DFT results

compound & system & functional & remark & stable charge with the Fermi level at the VBM of GaN [e] & stable charge with the Fermi level at the CBM of GaN [e] \\
\hline
H interstitial near Si$_{3}$N$_{4}$ on both polar faces of GaN & 2.3 Å into the GaN from interface 1, the Ga face, (0001), of GaN against Si3N4, bonded to 1 N at charge +1, bonded to 2 Ga at charge -1 & HISS & one site in one model; shallow levels aren't counted & 1 & -1 \\